First-principles data

* ordered Ta<sub>0.5</sub>Nb<sub>0.5</sub> (Cmmm), (010) face, 9.3 Å thin film: MACE-MPA-0 (machine-learned potential) surface energy 2.18 J/m^2